When the copper gallium diselenide (110)/copper indium sulfide (110) heterojunction is calculated with r2SCAN+rVV10 (remark: this method missed its lab check), the conduction offset (film less substrate) is 0.38 eV.
When the aluminum phosphide (110)/copper indium sulfide (110) heterojunction is calculated with HSE06 (remark: this method missed its lab check), the conduction offset (film less substrate) is 0.68 eV.
We ran r2SCAN+rVV10 with HSE06 band edges on the zinc selenide (110)/cubic zinc sulfide (110) heterojunction (remark: this method missed its lab check) and found that its conduction offset (film less substrate) is -0.36 eV.
When F-43m AlAs(100) on F-43m BeTe(100), fit 2 is calculated with r2SCAN+rVV10 (remark: this method missed its lab check), the conduction offset (film less substrate) is -1.04 eV.
When F-43m AlAs(110) on F-43m GaP(110) is calculated with r2SCAN+rVV10 with HSE06 band edges (remark: this method missed its lab check), the conduction offset (film less substrate) is -0.21 eV.
When F-43m CdSe(100) on F-43m ZnTe(100), fit 2 is calculated with r2SCAN+rVV10 with HSE06 band edges (remark: this method missed its lab check), the conduction offset (film less substrate) is -1.47 eV. Experimentally, the interface of ZnTe with CdSe (zincblende) has a conduction band offset of 1.22 eV (in size, film, type II alignment, x-ray photoelectron spectroscopy).
When the cubic zinc sulfide (100)/gallium phosphide (100) heterojunction, fit 2 is calculated with r2SCAN+rVV10 with dielectric-dependent hybrid r2SCAN band edges (remark: this method missed its lab check), the conduction offset (film less substrate) is 0.74 eV.
When the cubic carbon(110)/c-BN(110) heterojunction is calculated with r2SCAN+rVV10 (remark: this method missed its lab check), the conduction offset (film less substrate) is 0.95 eV.